Li2BaPt2 (P4/mmm, no. 123) / DFT-r2SCAN / calculated band gap: 0.00 eV
Be3ZnPo4 (I-42m, no. 121) / DFT-HSE06 / calculated band gap: 1.85 eV
Ba2TaSbO6 (R3, no. 146) / DFT-r2SCAN / calculated band gap: 2.75 eV
ZrS3 (P2_1/m, no. 11) / DFT-HSE06 / calculated band gap: 2.01 eV; vs experiment: optical gap 2.17 eV (monoclinic, single crystal, optical transmission)